The reaction Al(iBu)3 → C12H26Al* + H* (by C-H scission; Al(iBu)3 = triisobutylaluminium) at a full inhibitor layer of aniline (bound by aniline → C6H6N* + ½ H2; 1.9 per nm²) on clean (0001) surface of ruthenium (1.57 nm² of surface per supercell) was studied in r2SCAN+rVV10, where its length of the reacting C–H bond in the transition-state structure equals 1.56 angstrom, its length of the reacting H–Ru bond in the transition-state structure equals 1.64 angstrom and its length of the reacting C–Ru bond in the transition-state structure equals 2.28 angstrom.
The reaction Hf(NMe2)4 → C8H23HfN4* + H* (by C-H scission; Hf(NMe2)4 = tetrakis(dimethylamido)hafnium) at a full inhibitor layer of phenylphosphonic acid (bound by PhPO3H2 → PC6H6O3* + ½ H2; 2.0 per nm²) on clean (110) surface of tungsten (1.48 nm² of surface per supercell) was studied in r2SCAN+rVV10 (remark: an unconfirmed saddle; other bonds change too), where its length of the reacting C–H bond in the transition-state structure equals 1.80 angstrom, its length of the reacting H–W bond in the transition-state structure equals 1.93 angstrom and its length of the reacting C–W bond in the transition-state structure equals 3.11 angstrom.